{"compound": "rhombohedral CoNiSi4", "space_group": "#166", "system": "+1.5% [11-20] uniaxial strain, lateral dimensions fixed", "method": "optB88-vdW", "remark": "doubtful: it includes the strain energy of another functional's geometry", "strain energy per atom [meV/atom]": -2.425}